r2SCAN meta-GGA predicts that the (10-12) surface of Sr5V3O12Cl (P63/m) has a specific surface energy of 0.7 J/m².
r2SCAN meta-GGA gives the (01-2) surface of Ca4Co3C5 (P-1) a specific surface energy of 1.2 J/m².
r2SCAN+rVV10 gives the (221) surface of Tl8S3Cl2 (C2/m) a specific surface energy of 0.3 J/m².
r2SCAN meta-GGA gives the (100) surface of La4O4S3 (Amm2) a specific surface energy of 0.8 J/m².
r2SCAN meta-GGA predicts that the (114) surface of FeAl4Si (I4/mcm) (no spin) has a specific surface energy of 1.5 J/m².
r2SCAN+rVV10 predicts that the (021) surface of Hg2In5Te2 (Cmce) has a specific surface energy of 0.5 J/m².
r2SCAN meta-GGA predicts that the (112) surface of Ba4In2O (I41/amd) has a specific surface energy of 0.5 J/m².
r2SCAN meta-GGA gives the (010) surface of Ti4Mn3Pt (Pmmm) a specific surface energy of 2.0 J/m².
r2SCAN+rVV10 gives the (011) surface of α-SnSe (Pnma) a specific surface energy of 0.4 J/m².
r2SCAN+rVV10 gives the (11-1) surface of RbCuBr2 (C2/c) a specific surface energy of 0.3 J/m².
r2SCAN meta-GGA gives the (211) surface of B2 NiAl (no spin) a specific surface energy of 2.1 J/m².
r2SCAN meta-GGA gives the (01-12) surface of Hf2MoAl3 (R-3m) a specific surface energy of 2.2 J/m².